Task: estimate the result of a mean-field microkinetic model on optB88-vdW//rev-vdW-DF2 (worse than guessing on published processes) for thermal ALD of Al3Sc on Al/Sc-terminated Al3Sc(111) from Sc(acac)3, then AlH3(N(CH3)3) (doses: 10 Pa for 2 s then 100 Pa for 10 s, with 5 s purges, acac: acetylacetonate) (remark: this model missed its lab check; the model has no sink for the precursor's carbon, so any that stays limits growth; saturation is unsure, as dense layers rebuild the surface; the cycles deposit an excess of the co-reactant's metal, with solid AlN favoured).
Answer: net Sc growth per cycle (300 °C) 0.0079 atoms/nm²

Q: What does a mean-field microkinetic model on optB88-vdW//rev-vdW-DF2 (worse than guessing on published processes) give for thermal ScCl3–SiH3N(CH3)2 ALD of ScSi onto a ScSi(010) slab terminated by both Sc and Si (axes c < a < b) (doses: 10 Pa for 2 s then 100 Pa for 10 s, with 5 s purges) (remark: this model missed its lab check; the model has no silicide that is richer in Si; no growth of ScSi; that may be false, as this functional puts deposition too far uphill)?
A: The net Sc growth per cycle (100 °C) is 0.00 atoms/nm², the net Sc growth per cycle (200 °C) is 0.00 atoms/nm² and the net Sc growth per cycle (300 °C) is 0.00 atoms/nm².